Simulation summary

crystal & space group & case & method & CIE 1976 colour parameter b* & chroma C* & solar absorptance αs (flat surface) [%] & T_vis (daylight, 200 nm thick film) [%] & hyperbolic window width ΔE [eV] & difference in %R between polarizations (λ = 555 nm) [points] \\
\hline
CaLaY₂Te₄ & P4/mmm & wavelength: 555, thickness: 200 & PBEsol & -16 & 16 & 56 & 5 & 0.00 & 1 \\